First-principles data

When the reaction O-H* + Ga(tBu)3 → O-Ga(tBu)2* + isobutane (first ligand exchange) on β-Ga$_{2}$O$_{3}$(010), hydroxylated, terminal OH 5.8 nm⁻², bridging OH 5.8 nm⁻² (1.37 nm² cell) is calculated with rev-vdW-DF2//r2SCAN+rVV10 (remark: r2SCAN+rVV10 missed its lab check on barriers; a lower path may exist), the energy barrier measured from the adsorbed state is 0.93 eV, the E$_{TS}$ relative to separated reactants is 0.02 eV, the reverse barrier from the adsorbed products is 2.27 eV and the energetic span of the reaction path, desorption included (largest rise from any state to a later one) is 0.93 eV.

We ran r2SCAN+rVV10 on the etch step SF4(g) → F (on 1 Mg) + SF3 (on 2 Mg and 1 O), with the surface's Mg-O parted (SF4 breaking its S-F bond) on MgO(100) (clean surface) (1.41 nm² cell) (remark: not checked against measurements; a barrierless path may exist; the path starts from an adduct; the saddle covers only a later part of the step) and found that its activation energy E$_{a}$ with respect to the adsorbed reactant state is 0.60 eV and its TS energy relative to isolated reactants is -0.88 eV.

When the reaction B-O-H* + Ti(OMe)4 → B-O-Ti(OMe)3* + MeOH (next cycle's ligand exchange; following O-H* + BCl3 → O-BCl2* + HCl and then O-BCl2* + H2O → O-BCl(OH)* + HCl and then O-BCl(OH)* + H2O → O-B(OH)2* + HCl; the grafted B is bonded to one O of the surface) on (101) face of α-cristobalite (SiO$_{2}$) bearing 4.9 single silanols (≡Si–OH) per square nanometre (1.63 nm² cell) is calculated with RPBE//r2SCAN+rVV10 (remark: r2SCAN+rVV10 missed its lab check on barriers), the reaction barrier with respect to the adsorbed initial state is 0.78 eV, the TS energy relative to isolated reactants is 1.02 eV, the reverse barrier from the adsorbed products is 0.44 eV and the overall barrier for reaction and desorption, taken as the largest uphill energy difference from any earlier to any later state is 1.02 eV.

We ran rev-vdW-DF2//r2SCAN+rVV10 on the reaction SiH2Cl2 → SiH2Cl* + Cl* (dissociative adsorption) on clean Al(111) (1.10 nm² cell) (remark: r2SCAN+rVV10 missed its lab check on barriers; a higher saddle may lie on the way; a lower path may exist) and found that its energy barrier measured from the adsorbed state is 1.16 eV, its E$_{TS}$ relative to separated reactants is 0.32 eV, its barrier for the reverse reaction is 1.04 eV and its overall reaction barrier, maximum energy rise from any state to a subsequent state is 1.16 eV.

We ran r2SCAN+rVV10 on the ligand transfer F* + In(CH3)3 → CH3* + InF(CH3)2, which hands CH3 to a top Al atom (originally bonded to 4 F and 2 O) on amorphous form of AlOF (1.39 nm² cell) (remark: this method missed its lab check on barriers; a lower path may exist; no saddle was found; one site of one small amorphous model; the barrier may be largely the molecule's release from another site; the starting site has a lower form) and found that its energy barrier from the adsorbed state is 2.54 eV.

We ran r2SCAN+rVV10 on the etch step SF4(g) → F (on 1 Zn) + SF3 (on 1 S and 1 Zn) (SF4 breaking its S-F bond) on bare zinc-blende ZnS(110) (1.22 nm² cell) (remark: not checked against measurements) and found that its energy barrier from the adsorbed state is 1.23 eV, its transition state energy with respect to the separated reactants is 0.53 eV, its reverse activation barrier, E$_{a}$,rev is 0.66 eV and its overall activation energy, taken as the largest climb from any state to a later one is 1.23 eV.

When the reaction O-H* + AlCl3 → O-AlCl2* + HCl (first ligand exchange) on hydroxylated bixbyite In2O3(111), with 3.4 bridging OH per nm² (1.78 nm² cell) is calculated with r2SCAN+rVV10 (remark: this method missed its lab check on barriers; the saddle may be that of another motion), the energy barrier measured from the adsorbed state is 1.18 eV, the E$_{TS}$ relative to separated reactants is -2.06 eV, the reverse barrier from an intermediate is 0.35 eV and the energetic span of the reaction path, desorption included (largest rise from any state to a later one) is 1.52 eV.

When the ligand transfer F* + Si(CH3)3(NMe2) → NMe2* + SiF(CH3)3, which hands NMe2 to a top Zr atom (originally bonded to 5 F and 3 O) on surface-fluorinated monoclinic ZrO$_{2}$(-111) (F coverage: 18.0 atoms/nm²) (1.33 nm² cell) is calculated with rev-vdW-DF2//r2SCAN+rVV10 (remark: r2SCAN+rVV10 missed its lab check on barriers; a lower path may exist; the starting site has a lower form; the surface is metastable, as it has a lower form), the energy barrier from the adsorbed state is 1.12 eV, the transition state energy with respect to the separated reactants is 0.61 eV, the reverse barrier from the adsorbed products is 0.94 eV and the effective barrier including desorption, defined as the largest rise from any state to a later state is 1.12 eV.

We ran RPBE//r2SCAN+rVV10 on the etch step (*Si)2(*SiCl)SiCl + H2O(g) → (*Si)2SiCl(OH) + *SiHCl (H2O breaking the Si-Si dimer bond) on silicon (100) surface in the 2×1 reconstruction with one chlorine atom at each end of every dimer (1.18 nm² cell) (remark: r2SCAN+rVV10 missed its lab check on barriers) and found that its activation energy E$_{a}$ with respect to the adsorbed reactant state is 1.67 eV.

We ran HSE06-D3(BJ)//r2SCAN+rVV10 on the reaction OH* + EtOH → OEt* + H2O (surface group's replacement) on hydroxylated m-HfO$_{2}$(-111) surface with 2.3 nm⁻² terminal and 2.3 nm⁻² bridging OH (1.31 nm² cell) (remark: not checked against measurements; the barrier may be largely the molecule's release from another site; the saddle covers only part of the step) and found that its reaction barrier with respect to the adsorbed initial state is 0.41 eV, its TS energy relative to isolated reactants is -1.03 eV, its reverse barrier from the adsorbed products is 0.05 eV and its overall barrier for reaction and desorption, taken as the largest uphill energy difference from any earlier to any later state is 1.40 eV.

We ran r2SCAN+rVV10 on the reaction CH3* + H* → CH4(g) (recombinative desorption) at two bonded surface atoms (Ga-CH3 and N-H) on otherwise clean GaN(10-10), strained by −1.5% in its plane (1.28 nm² cell) (remark: this method missed its lab check on barriers) and found that its E$_{act}$ is 2.43 eV and its reverse barrier from the adsorbed products is 1.00 eV.

We ran HSE06-D3(BJ)//r2SCAN+rVV10 on the reaction I* + H* → HI(g) (recombinative desorption) at facing atoms of two dimer rows (Ge-I and Sn-H) on otherwise H-covered Ge(001)-2×1 (2.56 nm² cell) (remark: r2SCAN+rVV10 missed its lab check on barriers; a spin crossing wasn't calculated; its electronic state is in doubt; no saddle was found) and found that its E$_{act}$ is 2.53 eV and its energetic span of the reaction path, desorption included (largest rise from any state to a later one) is 2.53 eV.

When the ligand transfer F* + HBr → Br* + HF, which hands Br to a top Ga atom (originally bonded to 5 F) on five-coordinate site of GaF$_{3}$(01-12) (2.01 nm² cell) is calculated with HSE06-D3(BJ)//r2SCAN+rVV10 (remark: r2SCAN+rVV10 missed its lab check on barriers; a higher saddle may lie on the way; a lower path may exist; the saddle covers only a later part of the step), the E$_{a}$ from the initial state of the path is 0.77 eV, the transition state energy with respect to the separated reactants is -0.31 eV and the effective barrier including desorption, defined as the largest rise from any state to a later state is 1.21 eV.

We ran rev-vdW-DF2//r2SCAN+rVV10 on the reaction Pt(MeCp)Me3 → Pt(MeCp)Me2* + Me* (dissociative adsorption) on clean Rh(111) (0.99 nm² cell) (remark: r2SCAN+rVV10 missed its lab check on barriers; a barrierless path may exist; a lower path may exist; its electronic state is in doubt; r2SCAN+rVV10's magnetism here may be an artefact) and found that its energy barrier measured from the adsorbed state is 0.57 eV, its E$_{TS}$ relative to separated reactants is -0.32 eV, its barrier for the reverse reaction is 0.17 eV and its overall reaction barrier, maximum energy rise from any state to a subsequent state is 0.57 eV.

When the reaction Cl* + H* → HCl(g) (recombinative desorption) at the two atoms of the upper terrace's last dimer (Si-Cl and Ge-H) on otherwise H-terminated Si(001)-(2×1) with rebonded SB steps (4.73 nm² cell) is calculated with rev-vdW-DF2//r2SCAN+rVV10 (remark: r2SCAN+rVV10 missed its lab check on barriers; no saddle was found), the E$_{act}$ is 2.33 eV.

We ran HSE06-D3(BJ)//r2SCAN+rVV10 on the reaction H(g) + CH3* → CH4(g) (abstraction by a radical) at a surface Si atom at a step's edge on H-covered 4H-SiC(000-1) with bilayer steps, apart from the reacting sites (a neighbouring Si bears H, 2.62 nm² cell) (remark: r2SCAN+rVV10 missed its lab check on barriers) and found that its energy barrier measured from the adsorbed state is 0.89 eV, its E$_{TS}$ relative to separated reactants is 0.85 eV, its reverse barrier from the adsorbed products is 2.00 eV and its energetic span of the reaction path, desorption included (largest rise from any state to a later one) is 0.89 eV.

We ran HSE06-D3(BJ)//r2SCAN+rVV10 on the ligand transfer Cl* + Ga(CH3)3 → CH3* + GaCl(CH3)2, which hands CH3 to a top Cu atom (originally bonded to 3 Cl) on CuCl(110) (1.60 nm² cell) (remark: r2SCAN+rVV10 missed its lab check on barriers; a higher saddle may lie on the way; a lower path may exist; other bonds change too; the whole slab distorted, so it may not be the real surface) and found that its energy barrier from the adsorbed state is 1.30 eV, its transition state energy with respect to the separated reactants is 0.62 eV and its reverse barrier from the adsorbed products is 0.77 eV.

When the reaction H* + H* → H2(g) (recombinative desorption) at two top atoms that face each other across a trough (In-H and P-H) on otherwise adsorbate-free InP(110) surface (1.47 nm² cell) is calculated with HSE06-D3(BJ)//r2SCAN+rVV10 (remark: r2SCAN+rVV10 missed its lab check on barriers), the E$_{act}$ is 0.82 eV and the reverse barrier from the adsorbed products is 0.95 eV.

When the etch step (*Ge)GeCl3 + *Ge-Cl → *Ge-*Ge + GeCl4(g), where the two that stay were already bonded before the step (GeCl4 leaving, with a neighbour's Cl; once the site has reacted with 2 HCl) on (111) surface of germanium with one Cl atop every top-layer Ge atom (1.25 nm² cell) is calculated with RPBE//r2SCAN+rVV10 (remark: r2SCAN+rVV10 missed its lab check on barriers; includes the strain of a crowded layer; its electronic state is in doubt), the E$_{act}$ is -0.45 eV and the effective barrier including desorption, defined as the largest rise from any state to a later state is 0.00 eV.

When the reaction Si-C + HCl → Si-Cl + H-C of one molecule with one Si-C bond in SiOCN glass (H atomic fraction 11%, model stoichiometry Si$_{40}$O$_{40}$N$_{18}$C$_{10}$H$_{14}$) (at the bond with the lowest transition state found) is calculated with r2SCAN on r2SCAN+rVV10 geometries (remark: barely checked against measurements; the glass is a bond-switching model; probably about 0.2 eV too low, to judge by coupled cluster on molecules; a higher saddle may lie on the way), the barrier height from the molecule's lowest-energy configuration adjacent to the bond is 0.55 eV.

When the reaction Si-O + H2S → Si-SH + H-O of one molecule with one Si-O bond in amorphous HfSiO4 (at one 1.63 Å bond picked for a low transition state, with the attacked Si bonded to 4 O, and the leaving O to 1 Si and 1 Hf at an angle of 121° to the bond) is calculated with PBE0-D3(BJ) on r2SCAN+rVV10 geometries (remark: barely checked against measurements; a learned potential made the glass; other bonds change too; probably about 0.2 eV too low, to judge by coupled cluster on molecules; the search is unsure in glasses with a metal; the highest of 2 saddles; includes the molecule's move from another atom, where it may react more easily), the barrier height from the molecule's lowest-energy configuration adjacent to the bond is 1.69 eV.

When the reaction Sr-O + H2 → Sr-H + H-O of one molecule with one Sr-O bond in vitreous SrTiO$_{3}$ (at one 2.36 Å bond picked as typical, with the attacked Sr bonded to 8 O, and the leaving O to 1 Ti and 3 Sr at angles of 102°, 110° and 118° to the bond) is calculated with rev-vdW-DF2 on r2SCAN+rVV10 geometries (remark: barely checked against measurements; a learned potential made the glass; other bonds change too; probably about 0.2 eV too low, to judge by coupled cluster on molecules; the search is unsure in glasses with a metal; reducing the cations instead may be far more favourable; includes the molecule's move from another atom, where it may react more easily; the attacked bond doesn't fully break), the barrier height from the molecule's lowest-energy configuration adjacent to the bond is 1.66 eV.

When the reaction H2(g) + C2H5* → H* + C2H6(g) (exchange with a surface group; the molecule's H atom bonds to the surface group's C atom, and the rest of the molecule stays on the surface) at a surface Al atom on otherwise clean AlN(10-10) (a neighbouring N bears H, 1.23 nm² cell) is calculated with r2SCAN+rVV10 (remark: not checked against measurements), the energy barrier measured from the adsorbed state is 0.86 eV, the E$_{TS}$ relative to separated reactants is 0.58 eV and the reverse barrier from the adsorbed products is 1.16 eV.

When the etch step CF3I(g) → CF3 (on 1 Al and 1 O) + I (on 2 Al) (CF3I breaking its C-I bond) on adsorbate-free α-Al$_{2}$O$_{3}$(1-102) (1.22 nm² cell) is calculated with rev-vdW-DF2//r2SCAN+rVV10 (remark: not checked against measurements), the activation energy E$_{a}$ with respect to the adsorbed reactant state is 1.62 eV, the TS energy relative to isolated reactants is 0.99 eV, the reverse activation barrier is 2.74 eV and the effective barrier (largest energy rise from an earlier to a later state along the pathway) is 1.62 eV.